r2SCAN predicts that Mg at the Σ9 (114)[1-10] symmetric tilt grain boundary in fcc Cu (0.92 solute atoms per nm²) (remark: this method missed its lab check; a lower structure may exist) has a segregation energy from its most stable site in bulk Cu (negative if bound) (most stable site) of -0.50 eV.